Within r²SCAN, the neutral Ni<sub>Al</sub> defect (8-fold site) in PtNi<sub>6</sub>AgAl<sub>8</sub> [Cmmm, no. 65] (calculated in a cell of 32 atoms) is found to have an electronic density of states near the Fermi level (within about 0.4 eV) of 0.429 states/eV per atom.
The neutral V<sub>Zn</sub> defect in Sc<sub>3</sub>Cu<sub>2</sub>Zn<sub>3</sub> [P-62m, no. 189] (24 atoms per supercell, pure elements as reference) was studied in GGA-PBEsol, where its formation energy equals 1.51 eV.
A nanosheet of ordered PtS<sub>1.5</sub>Se<sub>0.5</sub> [Cm, no. 8] (1 layer thick) was studied in WC (remark: doubtful), where its electron affinity equals 4.71 eV.
K2TiBr4I2 [C2/m] was studied in HSE, where its theoretical bandgap equals 2.44 eV.
Sc<sub>3</sub>Pd<sub>2</sub>Zn [P4/mmm, no. 123] was studied in PET-MAD-S 1.6 (machine-learned potential), where its lowest zone-centre optic mode frequency (negative when imaginary) equals 80.49 cm-1.
TaMo<sub>5</sub>(10-10) [P-3m1, no. 164] (11.6 Å thick film) was studied in r²SCAN, where its E<sub>vac</sub> − E<sub>F</sub> equals 3.97 eV.
Within r²SCAN, the neutral V<sub>Li</sub> defect in a sheet of LiSnBr<sub>3</sub> (20 atoms per supercell, pure elements as reference) is found to have a formation energy of 3.48 eV.
Cd4AlZn7S12 [P3m1] (middle pair) was studied in r²SCAN, where its a-axis lattice constant equals 7.844 angstrom, its c equals 19.61 angstrom and its closest separation of the Al atom pair equals 5.508 angstrom.
NbCrGaC [P6<sub>3</sub>mc, no. 186] was studied in r²SCAN, where its lowest zone-centre optic mode frequency (negative when imaginary) equals 92.06 cm-1.
The N<sub>As</sub> defect (site 6 of 6) in In<sub>5</sub>GaAs<sub>6</sub> [P3m1, no. 156] (1 of 18 replaced) was studied in GGA-PBEsol, where its theoretical electronic gap between occupied and empty levels equals 0.000 eV.
Within r²SCAN, Sn<sub>3</sub>BiTe<sub>4</sub> [R-3m, no. 166] is found to have an electronic density of states near the Fermi level (within about 0.2 eV) of 0.545 states/eV per atom.
The In<sub>Al</sub> defect (next to 3 P and 1 Si) in AlSiP [P3m1, no. 156] (1 of 18 replaced) was studied in PET-OMat-S (machine-learned potential), where its substitutional energy equals 0.76 eV.
Ga<sub>6</sub>PSb<sub>2</sub>As<sub>3</sub> [P1, no. 1] was studied in GGA-PBEsol, where its formation energy from the elements equals -0.24 eV/atom.
Within GGA-PBEsol, Ta<sub>5</sub>V<sub>5</sub>Ge<sub>6</sub> [Amm2, no. 38] is found to have an electronic density of states near the Fermi level (within about 0.4 eV) of 0.688 states/eV per atom.
InGaAlAs3 [P3m1] was studied in GGA-PBEsol, where its formation energy from the elements equals -0.29 eV/atom.
Within r²SCAN, Rh substituting for Si (site 3 of 3) in open-framework Si (Si24) [Cmcm] (1 in 36) is found to have an a-axis lattice constant of 3.806 angstrom, a lattice constant b of 10.70 angstrom, a c of 12.72 angstrom, a mean dopant–neighbour distance over the 4 closest atoms of 2.321 angstrom and a relative change in mean atomic volume of -0.511 %.